Calculated properties

crystal; space group; theory; formation energy [eV/atom]
CdGe8Mg3; R-3m; MACE-MPA-0 (machine-learned potential); 0.0
Ag2Y3; Cmmm; HSE06; -0.2
Al2MoNb; P4/mmm; r2SCAN+rVV10; -0.2
ZrV2Ru3; P4/mmm; r²SCAN; -0.4